Task: estimate the rev-vdW-DF2 result for an ordered monolayer of the alkene C6H12 (Ge-H* + R-CH=CH2 → Ge-CH2CH2R*, R = butyl) on (100)-oriented germanium (2x1 reconstruction, each dimer atom passivated by one hydrogen atom) (molecular coverage 3.13 nm⁻², 1 per periodic cell) (remark: not checked against measurements).
Answer: ΔE_rxn per molecule (vs uncoated surface + gas, negative if favourable) -1.62 eV and SAM formation energy per area vs the unfunctionalized surface and gas-phase precursor (favorable when negative) -5.0 eV/nm²

Task: estimate the r2SCAN+rVV10 on rev-vdW-DF2 geometries result for an ordered monolayer of the sulfonic acid C8H18O3S (R-SO3H → RSO3* + H*, R = octyl, H* on a surface anion) on HfO2(001) (monoclinic, clean surface) (molecular coverage 2.53 nm⁻², 2 per periodic cell) (remark: not checked against measurements; includes a rearrangement of the surface).
Answer: ΔE_rxn per molecule (vs uncoated surface + gas, negative if favourable) -3.91 eV

Q: What does r2SCAN+rVV10 on rev-vdW-DF2 geometries give for an ordered monolayer of the phosphonic acid C4H11O3P (R-PO(OH)2 → RPO3H* + ½ H2, R = butyl) on clean W(110) single-crystal surface (molecular coverage 4.04 nm⁻², 2 per periodic cell) (remark: not checked against measurements)?
A: The ΔE_rxn per molecule (vs uncoated surface + gas, negative if favourable) is -3.20 eV and the substrate workfunction (WF) before SAM deposition is 5.02 eV.

Task: estimate the r2SCAN+rVV10 on rev-vdW-DF2 geometries result for an ordered monolayer of the carboxylic acid C7H6O2 (R-COOH → RCOO* + H*, R = phenyl, H* on a surface anion) on ZrO2(-111) (monoclinic, clean surface) (molecular coverage 4.51 nm⁻², 2 per periodic cell) (remark: not checked against measurements).
Answer: ΔE_rxn per molecule (vs uncoated surface + gas, negative if favourable) -2.45 eV

Q: What does optB88-vdW on rev-vdW-DF2 geometries give for an ordered monolayer of the phosphonic acid C11H25O4P (R-PO(OH)2 → RPO3H* + H*, R = 11-hydroxyundecyl, H* on a surface anion) on WO3(001) (monoclinic, clean surface) (molecular coverage 3.69 nm⁻², 2 per periodic cell) (remark: not checked against measurements; protons moved, so the layer isn't quite the equation's product)?
A: The ΔE_rxn per molecule (vs uncoated surface + gas, negative if favourable) is -3.33 eV.

Q: What does r2SCAN+rVV10 on rev-vdW-DF2 geometries give for an ordered monolayer of the amine C8H19N (R-NH2 → RNH2*, R = octyl) on clean Cu(111) single-crystal surface (molecular coverage 4.55 nm⁻², 1 per periodic cell) (remark: not checked against measurements)?
A: The ΔE_rxn per molecule (vs uncoated surface + gas, negative if favourable) is -1.30 eV and the substrate workfunction (WF) before SAM deposition is 4.96 eV.

Q: What does BEEF-vdW on rev-vdW-DF2 geometries give for an ordered monolayer of the amine C12H27N (R-NH2 → RNH2*, R = dodecyl) on pristine (0001) face of the α polymorph of Al2O3 (molecular coverage 2.56 nm⁻², 1 per periodic cell) (remark: not checked against measurements)?
A: The ΔE_rxn per molecule (vs uncoated surface + gas, negative if favourable) is -2.34 eV.

Task: estimate the rev-vdW-DF2 result for an ordered monolayer of the amine C12H27N (R-NH2 → RNH2*, R = dodecyl) on bare Cu2O(111) (4.84 molecules per nm², 3 per cell) (remark: not checked against measurements; a non-stoichiometric surface may be more stable; not every molecule is bonded to the surface; includes a rearrangement of the surface).
Answer: ΔE_rxn per molecule (vs uncoated surface + gas, negative if favourable) -2.20 eV and SAM formation energy per area vs the unfunctionalized surface and gas-phase precursor (favorable when negative) -10.7 eV/nm²

Q: What does BEEF-vdW on rev-vdW-DF2 geometries give for an ordered monolayer of the thiol C8H18S (R-SH → RS* + ½ H2, R = octyl) on clean Co(0001) single-crystal surface (molecular coverage 5.44 nm⁻², 2 per periodic cell) (remark: not checked against measurements)?
A: The ΔE_rxn per molecule (vs uncoated surface + gas, negative if favourable) is -1.68 eV and the substrate workfunction (WF) before SAM deposition is 5.14 eV.

Q: What does optB88-vdW on rev-vdW-DF2 geometries give for an ordered monolayer of the alkene C4H8 (Si-H* + R-CH=CH2 → Si-CH2CH2R*, R = ethyl) on (100)-oriented silicon (2x1 reconstruction, each dimer atom passivated by one hydrogen atom) (molecular coverage 3.38 nm⁻², 2 per periodic cell) (remark: not checked against measurements)?
A: The ΔE_rxn per molecule (vs uncoated surface + gas, negative if favourable) is -1.62 eV.

Task: estimate the r2SCAN+rVV10 on rev-vdW-DF2 geometries result for an ordered monolayer of the thiol C12H10S (R-SH → RS* + ½ H2, R = biphenyl-4-yl) on clean Pt(111) single-crystal surface (molecular coverage 5 nm⁻², 2 per periodic cell) (remark: not checked against measurements).
Answer: ΔE_rxn per molecule (vs uncoated surface + gas, negative if favourable) -1.91 eV and substrate workfunction (WF) before SAM deposition 5.84 eV

Task: estimate the BEEF-vdW on rev-vdW-DF2 geometries result for an ordered monolayer of the amine C6H7N (R-NH2 → RNH2*, R = phenyl) on clean Mo(110) single-crystal surface (molecular coverage 4.09 nm⁻², 2 per periodic cell) (remark: not checked against measurements).
Answer: ΔE_rxn per molecule (vs uncoated surface + gas, negative if favourable) -0.49 eV and substrate workfunction (WF) before SAM deposition 4.80 eV

Q: What does r2SCAN+rVV10 on rev-vdW-DF2 geometries give for an ordered monolayer of the phosphonic acid C8H19O3P (R-PO(OH)2 → RPO3H* + H*, R = octyl, H* on a surface anion) on TiO2 (anatase, (101) surface, no adsorbates) (molecular coverage 5.17 nm⁻², 2 per periodic cell) (remark: not checked against measurements; protons moved, so the layer isn't quite the equation's product)?
A: The ΔE_rxn per molecule (vs uncoated surface + gas, negative if favourable) is -2.68 eV.

Q: What does rev-vdW-DF2 give for an ordered monolayer of the phosphonic acid C11H25O3P (R-PO(OH)2 → RPO3H* + ½ H2, R = undecyl) on bare Ru(0001) (3.97 molecules per nm², 1 per cell) (remark: not checked against measurements)?
A: The ΔE_rxn per molecule (vs uncoated surface + gas, negative if favourable) is -2.88 eV, the SAM formation energy per area vs the unfunctionalized surface and gas-phase precursor (favorable when negative) is -11.4 eV/nm² and the substrate workfunction (WF) before SAM deposition is 5.34 eV.

Q: What does r2SCAN+rVV10 on rev-vdW-DF2 geometries give for an ordered monolayer of the aminosilane C15H35NOSi (O-H* + R-SiMe2(NMe2) → O-SiMe2R* + HNMe2, R = 11-hydroxyundecyl) on α-quartz SiO2(0001) with 9.7 geminal silanols per nm² (1.95 molecules per nm², 2 per cell) (remark: not checked against measurements)?
A: The ΔE_rxn per molecule (vs uncoated surface + gas, negative if favourable) is -1.33 eV.

Task: estimate the rev-vdW-DF2 result for an ordered monolayer of the carboxylic acid C19H38O2 (R-COOH → RCOO* + ½ H2, R = octadecyl) on bare Ta(110) (3.72 molecules per nm², 2 per cell) (remark: not checked against measurements; a carboxylate has bent over, and binds through its carbon too).
Answer: ΔE_rxn per molecule (vs uncoated surface + gas, negative if favourable) -4.25 eV and SAM formation energy per area vs the unfunctionalized surface and gas-phase precursor (favorable when negative) -15.8 eV/nm²

Q: What does BEEF-vdW on rev-vdW-DF2 geometries give for an ordered monolayer of the thiol C8H18S (R-SH → RS* + H*, R = octyl, H* on a surface anion) on pristine AlN(10-10) (molecular coverage 4.32 nm⁻², 2 per periodic cell) (remark: not checked against measurements)?
A: The ΔE_rxn per molecule (vs uncoated surface + gas, negative if favourable) is -3.27 eV.

Q: What does optB88-vdW on rev-vdW-DF2 geometries give for an ordered monolayer of the carboxylic acid C7H6O2 (R-COOH → RCOO* + ½ H2, R = phenyl) on pristine TiN(100) (molecular coverage 3.74 nm⁻², 1 per periodic cell) (remark: not checked against measurements)?
A: The ΔE_rxn per molecule (vs uncoated surface + gas, negative if favourable) is -2.84 eV.